Computed values

rev-vdW-DF2 run on Rh(CO)(ads) on O-precovered Rh(111) with an O areal density of 7.9 × 10^14 cm⁻², in-plane cell area 1.01 nm² (remark: the layer rearranges into a higher form than its reference, and a lower one may exist; the search may have missed a lower arrangement of the layer) finished: d_min(Rh_ads-Rh_surf) = 2.51 Å, internal Rh-C bond length of the adsorbate = 1.87 Å, internal C-O bond length of the adsorbate = 1.15 Å